Computed values

With ωB97M-V//ωB97X-D3(BJ), we obtain for the gas-phase ion-pair formation e⁻ + SeO2(OH) → SeO(OH)⁺ + O⁻ + e⁻ (remark: not checked against measurements) a thermochemical reaction threshold ΔE(0 K) of 10.01 eV.
With CCSD(T)//ωB97X-D3(BJ), we obtain for the gas-phase dissociative electron attachment e⁻ + BCl3(OMe2) → BCl3⁻ + Me2O (remark: not checked against measurements) a thermochemical reaction threshold ΔE(0 K) of 0.08 eV.
Calculations on the etch step (*O)SiF3 + FNO(g) → *ONO + SiF4(g) (FNO breaking the last Si-O back bond; once the site has reacted with 1 HF) on α-quartz SiO2(0001) with 9.7 × 10¹⁴ F atoms/cm² (periodic slab with a lateral area of 1.44 nm²) with transition-state theory on RPBE//r²SCAN+rVV10 (remark: r2SCAN+rVV10 missed its lab check on barriers; a lower path may exist) yield a common logarithm of the rate in s⁻¹ per empty site for crossing the barrier from the gas at 1 Torr and 25 °C of -32.2, a common logarithm of the rate in s⁻¹ per empty site for crossing the barrier from the gas at 1 Torr and 250 °C of -18.4 and a common logarithm of the rate in s⁻¹ per empty site for crossing the barrier from the gas at 1 Torr and 600 °C of -10.8.
With rev-vdW-DF2, we obtain for an ordered monolayer of the carboxylic acid C7H6O2 (R-COOH → RCOO* + ½ H2, R = phenyl) on bare Mo(110) substrate (molecules packed at 4.77 per nm², 2 to a cell) (remark: this kind of calculation missed its lab check; such tilts were far too large; a carboxylate has bent over, and binds through its carbon too) an average chain tilt angle with respect to the surface normal of 14.5 deg.
Calculations on interstitial O in a non-crystalline In-Ga-Zn mixed oxide (In:Ga:Zn = 2:3:1 by moles of metal) (at a site where it rests at charge 0 as a peroxide ion, with O bonded to Ga at 2.11 Å, In at 2.20 Å, In at 2.54 Å, and O bonded to Ga at 2.16 Å, In at 2.17 Å, In at 2.48 Å) with HSE06 hybrid DFT (remark: a learned potential made the glass; not checked against measurements, and a related check on crystals missed; a single hole may be bound too weakly; one site in one model; includes a lasting rearrangement of the glass; a lower form of another sort isn't counted) yield a (0/−) CTL below the CBM of 0.77 eV, a (−/2−) CTL below the CBM of 1.70 eV, a (0/−) CTL above the VBM of 2.06 eV and a (−/2−) CTL above the VBM of 1.13 eV.
Calculations on GeTeZr (P4/nmm) (geometry optimized at the r²SCAN level) with r²SCAN+SOC yield an average Fermi velocity of 7.35 ×10⁵ m/s.
Calculations on the aqueous cleavage of the Si-O bond of Si(C2H5)(OH)2-OSiH3 (a cluster model of a low-k film or a silane's monolayer) by OH⁻ (3 extra explicit H2O, [etchant] = 1 M, associative pathway) with LC-ωPBE-D3(BJ)/SMD//B3LYP-D4 (remark: this method missed its lab check; the change with temperature is unreliable) yield a common logarithm of the transition-state theory (TST) rate per bond per second in 1 molar etchant at 80 °C of 1.8.
Calculations on a C atom (in CH3; bonded to 3 H, and to Si of the surface) of reacted AlMe2Cl (split into CH3AlCl2 (with Cl from the slab, with no bond to the surface) and CH3 (on Si)) on Si(100)-(2×1), with one Cl on each dimer atom (coverage 0.85 per nm²) with PBEsol ΔSCF on r²SCAN+rVV10 geometries (remark: not checked against measurements; other products may be lower) yield a C 1s core-level shift with respect to C bound to 3 H and Al in gaseous dimethylaluminum chloride of -0.60 eV.
With DD-PBE0 on HSE06 geometries, we obtain for iron incorporated on the hafnium sublattice (Fe_Hf) in HfO4Zr (Pc) (polar orthorhombic phase, Hf and Zr in alternate (001) planes, charge +2, spin 2, about C1 symmetry, nucleus: Zr with 7 O at 2.01 to 2.35 Å, 3.28 Å from the atom with the most spin) (remark: a lower, rearranged state exists; the ground state is unsure) a net unpaired spin inside the atomic Voronoi polyhedron of 0.005 electrons.
With rev-vdW-DF2, we obtain for SiCl3F adsorbed on the Si-terminated (112) surface of tetragonal MoSi2 a d(F–Si) in the adsorbate of 1.59 angstrom and a d_max(Si-Cl) within the adsorbate of 2.04 angstrom.
Calculations on wurtzite-type GaN with magnesium substituted on 25% and hafnium on 25% of the cation sites (0 GPa, one Ga24Mg12Hf12N48 quasirandom supercell, spatially uniform +P to −P switching through P6_3/mmc) with HSE06 on r²SCAN+rVV10 geometries yield a theoretical band gap E_g (at the transition state) of 2.61 eV.
Calculations on In2O3 (Ia-3) with La on 3.12% of the In sites (9.5×10²⁰ cm⁻³) (periodic array of neutral dopants, site beside 6 O, at the undoped r2SCAN lattice, site symmetry 2, no spin-orbit coupling) with LAK on r²SCAN geometries (remark: not checked against measurements; another form is close in energy, and other methods may prefer it) yield a VBM shift upon doping, with host-core alignment of -0.021 eV, a fraction of spectral weight preserved at the valence band edge of 96 %, a VBM weight on La of 1.6 %, a doping-induced conduction band edge shift (aligned at the host cores) of 0.115 eV, a fraction of spectral weight preserved at the conduction band edge of 94 % and a La share of the CB edge of 0.3 %.
With r2SCAN meta-GGA, we obtain for a pair made of niobium incorporated on the hafnium sublattice and an oxygen vacancy (Nb_Hf–V_O) in monoclinic HfO2 (P21/c) (on O bonded to 4 Hf at 2.20 Å on average, magnetization 0 μB per cell at charge +1 and 1 μB per cell at charge 0) (remark: the host also self-traps holes; such energies were too low in their lab check) a vertical emission energy for radiative hole capture at charge state 0 of 2.39 eV and a Franck-Condon photoionization energy for hole release from charge +1 of 3.97 eV.
Calculations on interstitial F in a stack of amorphous HfO2 between TiN(001) electrodes with 5.2 extra O per nm² (2.5 angstrom from the electrode's outer atomic plane at interface no. 1, 8.6×10¹³ per square centimetre) with r2SCAN meta-GGA (remark: one site in one model) yield a change in the electrode's Bader electron count caused by the defect of -0.54, a nearest-neighbour distance of the F atom (F–Hf) of 2.06 angstrom and a net Bader charge of the F atom of -0.80 e.
With r2SCAN meta-GGA, we obtain for molybdenum at a substitutional site (Mo_C) in cubic diamond (C) (total spin moment of 2 μB in the 0 charge state and 1 μB in the -1 charge state) (remark: such values missed their lab check) a relaxation energy in charge state 0, from the equilibrium geometry of charge state -1 of 0.03 eV, a Huang–Rhys factor in charge state 0, starting from the geometry of charge state -1 of 0.34, an effective harmonic phonon energy of the q = 0 potential energy curve in the 0/-1 configuration coordinate diagram of 84 meV, a relaxation energy in charge state -1, from the equilibrium geometry of charge state 0 of 0.03 eV, a Huang–Rhys factor in charge state -1, starting from the geometry of charge state 0 of 0.33 and an effective harmonic phonon energy of the q = -1 potential energy curve in the 0/-1 configuration coordinate diagram of 84 meV.
Calculations on the reaction B(C2H5)3(g) → B(C2H5)2* + C2H5* (dissociative adsorption; B(C2H5)2 goes to the N atom and C2H5 to the Ga atom) at two bonded surface atoms (bare Ga and bare N) on clean GaN(10-10) (1.32 nm² cell) with RPBE//r²SCAN+rVV10 (remark: not checked against measurements) yield a pre-reaction adsorption energy, negative when bound of 0.24 eV and a reaction energy ΔE, separated reactants → product of -0.93 eV.
With r²SCAN+rVV10//rev-vdW-DF2, we obtain for the reaction Ru(acac)2(CO)2(g) + 1/9 (CH3)3CNH2(g) → Ru(s) + Hacac(g) + 16/9 CH3CCH(g) + 2 CO2(g) + 1/9 HCN(g) (Hacac: acetylacetone (enol), acac: acetylacetonate) (remark: this method missed its lab check, putting depositions too far uphill) an electronic energy of reaction of 3.98 eV, a ΔG_rxn (200 °C, each gas at 1 bar) of 0.86 eV, a ΔG_rxn (300 °C, each gas at 1 bar) of 0.27 eV and a ΔG_rxn (400 °C, each gas at 1 bar) of -0.31 eV.
With ωB97M-V/SMD//B3LYP-D4, we obtain for the aqueous cleavage of the Si-O bond of Si(OSiH3)3-OH (a cluster model of SiO2) by NH3 (3 further explicit waters, etchant at 1 mol/L, associative path) (remark: this method missed its lab check) an electronic energy ΔE of the prereaction complex referenced to the free reactants of -55.1 kJ mol⁻¹, a relative electronic energy of TS1 (Si–N bond forming, separated reactants = 0) of -16.6 kJ mol⁻¹, an electronic energy of formation of the first intermediate (adduct) from the isolated reactants of -41.7 kJ mol⁻¹, a ΔE‡_elec (separated reactants → TS2, Si–O bond formation) of -8.1 kJ mol⁻¹, an electronic energy ΔE of intermediate 2 (adduct) referenced to the free reactants of -15.0 kJ mol⁻¹ and an E(TS3) − E(separated reactants) for the step with 3 H transfers of 16.4 kJ mol⁻¹.
Calculations on an N atom (bonded to 2 H, and to Ti of the surface) of intact adsorbed NH2 on bare TiN (100) substrate (adsorbed at an areal density of 0.86/nm²) with r²SCAN ΔSCF on r²SCAN+rVV10 geometries (remark: not checked against measurements) yield an initial-state N 1s CLS vs N bonded to 3 H in NH3(g), after adding Φ of the adsorbate-free surface of -1.14 eV.
With LAK on r²SCAN geometries, we obtain for an O atom (bonded to 3 In; 3.52 Å from the defect) at an O vacancy (charge 0; the missing O was bonded to 3 In; nearest metals In at 1.5 Å, In at 1.9 Å, In at 2.9 Å, In at 3.5 Å and In at 3.7 Å) in a-In–Ga–Zn–O with cation ratio In:Ga:Zn = 4:1:1 (remark: such values missed their lab check; a learned potential made the glass; the structure isn't a minimum in HSE06) a ¹⁷O quadrupolar coupling constant C_Q of 5.20 MHz.
With RPBE, we obtain for Si on Zr's site in rock-salt ZrN (Fm-3m) (remark: not checked against measurements) an isotropic elastic dipole (positive for lattice expansion) of -8.4 eV.
With HSE06 on r²SCAN geometries, we obtain for an H atom (neighbours Ga at 1.60 Å (which has 3 O), Zn at 2.03 Å (4 O); nearest O at 2.52 and 2.71 Å) at an O vacancy holding one H (charge 0; as H on metal; the missing O was bonded to 2 Ga and 1 Zn; nearest metals Zn at 1.9 Å, Ga at 1.9 Å, Ga at 2.3 Å, Zn at 3.3 Å and Ga at 3.3 Å) in amorphous Ga-Zn-O with Ga:Zn = 1:1 (remark: not checked against measurements; a learned potential made the glass; this form is never the stable one in HSE06) a ¹H isotropic hyperfine coupling constant of 8.9 MHz, a principal value of A(¹H) with the smallest magnitude of 7.7 MHz, a ¹H HFCC (intermediate-magnitude principal component) of 8.3 MHz and a ¹H HFCC (largest-magnitude principal component) of 10.7 MHz.
With LAK on r²SCAN geometries, we obtain for an O atom (bonded to 1 In and 2 Ga; 2.66 Å from the defect) at interstitial H (charge +1; as a hydroxyl; nearest metals Ga at 2.4 Å, Ga at 2.5 Å, Ga at 2.5 Å, Ga at 2.7 Å and In at 3.2 Å) in amorphous In-Ga-Zn oxide (In:Ga:Zn = 1:3:2) (remark: such values missed their lab check; a learned potential made the glass) a ¹⁷O quadrupolar coupling constant C_Q of 5.11 MHz.
With r²SCAN+rVV10, we obtain for AlMe3 adsorbed on fluorinated MgO(111), with 13.1 bridging F per nm² (molecular adsorption, coverage 1.09 nm⁻²) a shortest bond from adsorbate Al to surface F of 2.47 angstrom.
With scalar-relativistic r²SCAN, we obtain for the isolated neutral Y–Hf diatomic system (stationary Hf atom bombarded by Y at the stated lab energy, classical treatment, repulsive wall only, lowest state found) (remark: not checked against measurements) a S_n at 150 eV of 331 eV Å², a S_n at 449 eV of 641 eV Å², a S_n at 1498 eV of 1220 eV Å² and a S_n at 4494 eV of 2030 eV Å².
Calculations on the gas-phase reaction BH2(NHtBu) → BH + tBuNH2 with CCSD(T)//PBE0-D3(BJ) (remark: not checked against measurements) yield a ΔH(298 K) of reaction of 480.1 kJ mol⁻¹.
With ωB97M-V//ωB97X-D3(BJ), we obtain for the dissociative (e,2e) reaction of gas-phase NbO(NH2) leading to neutral Nb(NH2) and the O⁺ ion (remark: not checked against measurements) a thermochemical reaction threshold ΔE(0 K) of 20.99 eV.
With HSE06-D3(BJ)//r²SCAN+rVV10, we obtain for the etch step (*GeH)(*Si)2SiF + HF(g) → (*GeH)(*Si)SiF2 + *SiH (HF breaking the Si-Si back bond) on Si0.5Ge0.5(100)-2×1 with one H saturating the dangling bond of each dimer atom (target Si bound before the step to F at 1.62 Å, Ge at 2.46 Å and two Si neighbours at 2.35 and 2.36 Å, 2.36 Å bond severed, in-plane cell area 1.22 nm²) (remark: r2SCAN+rVV10 missed its lab check on barriers; one random arrangement of the alloy) a forward barrier from the adsorbed state of 1.71 eV, a transition-state energy relative to the separated reactants of 1.37 eV and an E_a (reverse) of 2.12 eV.
With r2SCAN meta-GGA, we obtain for a Zn atom (bonded to 4 O at 1.95 to 2.04 Å) in a-In–Ga–Zn–O with cation ratio In:Ga:Zn = 1:1:2 (defect-free, melt-quenched sample 4) (remark: such values missed their lab check; a learned potential made the glass) a ⁶⁷Zn quadrupole coupling C_Q (eQV_zz/h) of 17.4 MHz and a quadrupolar asymmetry parameter η_Q of 0.56.
Calculations on an In atom (bonded to 6 O; to 5 O without the defect; 3.83 Å from the defect) at interstitial H (charge -1; as H on metal; nearest metals Ga at 1.7 Å, Zn at 1.8 Å, Zn at 2.1 Å, Zn at 3.3 Å and Ga at 3.7 Å) in low-density non-crystalline InGaZnO4 (mass density 5.53 g/cm³) with HSE06 on r²SCAN geometries (remark: such values missed their lab check, which had only other elements; a learned potential made the glass; usually not the lowest form at this charge; includes a lasting rearrangement of the glass; the sign means little, as η is near 1) yield a ¹¹⁵In NMR quadrupolar coupling parameter C_Q of -255 MHz.
With B2GP-PLYP-D3(BJ)//ωB97X-D3(BJ), we obtain for the gas-phase dissociative ionization e⁻ + MoCl3(NH2) → MoCl3 + NH2⁺ + 2 e⁻ (remark: not checked against measurements) a thermochemical reaction threshold ΔE(0 K) of 14.23 eV.
Calculations on the gas-phase ion-pair formation e⁻ + SiMeI2 → SiMeI⁺ + I⁻ + e⁻ with B2GP-PLYP-D3(BJ)//ωB97X-D3(BJ) (remark: not checked against measurements) yield a thermochemical reaction threshold ΔE(0 K) of 7.25 eV.